Simulation summary

* Zr–Pt pair (neutral atoms, isolated), lowest state found, impact parameter b = 0, vs. E<sub>cm</sub>: scalar-relativistic MP2 (remark: not checked against measurements; lacks spin-orbit coupling, which matters here) distance of closest approach r<sub>0</sub> at E = 30 eV 1.400 Å, distance of closest approach r<sub>0</sub> at E = 100 eV 1.173 Å